r2SCAN meta-GGA predicts that Mg4BeTe5 (space group I-4, #82) has an elastic constant C33 of 57.01 GPa, an elastic constant C44 of 22.94 GPa, a Poisson's ratio (Hill average) of 0.319, a longitudinal speed of sound in a polycrystal of 4.031 km/s, a transverse speed of sound in a polycrystal of 2.078 km/s and an elastic Debye temperature of 220.0 K.
DFT (PBEsol) gives Ga2CaS4 (space group I4/m, #87) an elastic constant C33 of 94.49 GPa, an elastic constant C44 of 7.31 GPa, a Poisson's ratio (Hill average) of 0.239, a longitudinal speed of sound in a polycrystal of 3.667 km/s, a transverse speed of sound in a polycrystal of 2.147 km/s and an elastic Debye temperature of 249.3 K.
DFT (PBEsol) gives ZrCuP2 (space group P4/nmm, #129) an elastic constant C33 of 228.9 GPa, an elastic constant C44 of 64.02 GPa, a Poisson's ratio (Hill average) of 0.294, a longitudinal speed of sound in a polycrystal of 6.313 km/s, a transverse speed of sound in a polycrystal of 3.407 km/s and an elastic Debye temperature of 462.8 K.
HSE06 hybrid DFT predicts that RbCdBiBr6 (space group P312) has an elastic constant C33 of 10.63 GPa, an elastic constant C44 of 4.46 GPa, a Poisson's ratio (Hill average) of 0.327, a longitudinal speed of sound in a polycrystal of 2.077 km/s, a transverse speed of sound in a polycrystal of 1.054 km/s and an elastic Debye temperature of 103.1 K.
optB86b-vdW predicts that Bi2LaLi2Na (space group P-3m1, #164) has an elastic constant C33 of 61.80 GPa, an elastic constant C44 of 31.06 GPa, a Poisson's ratio (Hill average) of 0.189, a longitudinal speed of sound in a polycrystal of 3.420 km/s, a transverse speed of sound in a polycrystal of 2.119 km/s and an elastic Debye temperature of 235.7 K.
r2SCAN meta-GGA predicts that scheelite-type WBaO4 (space group I41/a, #88) (initial space group C2/c) (remark: doubtful: a label or description may not fit the structure that was computed) has an elastic constant C33 of 85.31 GPa, an elastic constant C44 of 28.39 GPa and an energy relative to the I41/a structure of 0.000 meV/atom.
DFT (PBEsol) predicts that AlMo4GeC2 (space group P-6m2, #187) (lattice fixed to that of Nb4AlGeC2) has an elastic constant C33 of 247.0 GPa, an elastic constant C44 of 80.11 GPa, a Poisson's ratio (Hill average) of 0.265, a longitudinal speed of sound in a polycrystal of 5.779 km/s, a transverse speed of sound in a polycrystal of 3.270 km/s and an elastic Debye temperature of 447.2 K.
r2SCAN meta-GGA gives Al2CS (space group I-42d, #122) an elastic constant C33 of 183.6 GPa, an elastic constant C44 of 104.9 GPa, a Poisson's ratio (Hill average) of 0.244, a longitudinal speed of sound in a polycrystal of 9.098 km/s, a transverse speed of sound in a polycrystal of 5.296 km/s and an elastic Debye temperature of 706.6 K.
HSE06 hybrid DFT gives LaRbSe2 (space group R-3m, #166) an elastic constant C33 of 51.24 GPa, an elastic constant C44 of 18.91 GPa, a Poisson's ratio (Hill average) of 0.251, a longitudinal speed of sound in a polycrystal of 3.600 km/s, a transverse speed of sound in a polycrystal of 2.075 km/s and an elastic Debye temperature of 211.3 K.
r2SCAN meta-GGA gives Hf2MnRh (space group P4/mmm) an elastic constant C33 of 348.5 GPa, an elastic constant C44 of 71.39 GPa, a Poisson's ratio (Hill average) of 0.303, a longitudinal speed of sound in a polycrystal of 4.799 km/s, a transverse speed of sound in a polycrystal of 2.550 km/s and an elastic Debye temperature of 335.3 K.
DFT (PBEsol) gives TaLaPb2O6 (space group R-3, #148) an elastic constant C33 of 139.5 GPa, an elastic constant C44 of 48.61 GPa, a Poisson's ratio (Hill average) of 0.328, a longitudinal speed of sound in a polycrystal of 4.216 km/s, a transverse speed of sound in a polycrystal of 2.135 km/s and an elastic Debye temperature of 287.0 K.
DFT (PBEsol) gives FeLa2Te (space group R-3m, #166) an elastic constant C33 of 66.34 GPa, an elastic constant C44 of -1.41 GPa and a largest spin moment on one atom of 1.447 μB.